Calculated properties

formula, symmetry, system, theory, remark, net magnetization [μB per atom]
orthorhombic CoNiZnO4, Imma, P = 2.5 GPa, BEEF-vdW, -, 0.14
Fe3Ni5, P4/mmm, on the lattice of Pt3Ni5, PBEsol, -, 1.43
rhombohedral PtMnPb2O6, R-3, -, r2SCAN, -, 0.30
CuFeS2, I-4, +1.5% uniaxial strain along [001], HSE06, -, 0.00
MnRu3Ga4, P4/mmm, on the lattice of MnFe3Ga4, rMS-RPBEl, -, 0.30
tetragonal ordered MnAu5Al0.5In0.5, I4/mmm, ferromagnetic (101) planes stacked antiferromagnetically, PBEsol, -, 0.00
cubic NpCo2, Fd-3m, "ε_biax = +2.25% in the (001) plane, all other strains zero", PBEsol, -, 0.00
RbCuMnTe2, I-4m2, -, LDA, -, 1.00
rhombohedral Cr3Nb4N7, R-3m, P = 6 GPa, r2SCAN, doubtful: two programs disagree under PBEsol, 0.59
NbV2Sn6, C222, -, PBEsol, -, 0.14
Mn3Pd7, C2/m, spins ferromagnetic, LDA, -, 1.33
VMoF6, R-3, -, HSE06, -, 0.62